Calculated properties

PBEsol ΔSCF on r²SCAN+rVV10 geometries run on bare (-111) surface of monoclinic ZrO2, surface Zr atom (bonded to 6 O, and to O of the adsorbate; 1.4 Å below the adsorbate-free surface's top heavy atom) beside reacted SiMe3(OMe) (split into C3H9Si (on O) and CH3O (on Zr)), θ = 0.75 nm⁻² (remark: its lab check passed, but had no case like this; its calibration, in a metal, may not carry over; other products may be lower; less sure for a transition metal in a compound) finished: Zr 3d5/2 BE (vs. E_vac of the adsorbate-free surface, one-point calibration to experiment) = 186.44 eV